amorphous HfO2 with 6.7 OH per nm², reaction O-[C3H9Si]* + Hf(MeCp)2Me(OMe) → O-Hf(MeCp)2(OMe)* + [C3H9Si]Me (Hf(MeCp)2Me(OMe) = methoxo(methyl)bis(methylcyclopentadienyl)hafnium) at a full inhibitor layer of (dimethylamino)trimethylsilane (bound by SiMe3(NMe2) + H* → SiC3H9* + C2H7N; 2.5 per nm²), 1.19 nm² cell by r2SCAN+rVV10 (remark: not checked against measurements; one patch of a glass that a learned potential made) → reaction energy to the adsorbed products, relative to the separated reactants -0.44 eV, reaction energy including product desorption, relative to the separated reactants -0.43 eV